First-principles data

Rh3Ti2Y2 (space group R-3m, No. 166), on the lattice of Y2Hf2Rh3 by BEEF-vdW => N(E) within ~0.2 eV of EF 0.794 states/eV per atom
AlCuRh2 (space group P2/m, No. 10), on the lattice of Ni2CuAl by DFT (LDA) => N(E) within ~0.2 eV of EF 0.495 states/eV per atom
LuMn2Sn2 (space group I4/mmm, No. 139), -4.5% biaxial strain in the (100) plane, other dimensions held by HISS (remark: not the ground state; doubtful) => N(E) within ~0.2 eV of EF 0.465 states/eV per atom, maximum local spin moment 4.380 Bohr magnetons, E_strained − E_unstrained 47.15 meV/atom, ⟨σ∥⟩ (tension positive) -8.017 GPa
CuMn2Se4 (space group C2/m) by HISS => N(E) within ~0.2 eV of EF 0.277 states/eV per atom, spin polarization P close to the Fermi level 99.97 %, maximum local spin moment 4.373 Bohr magnetons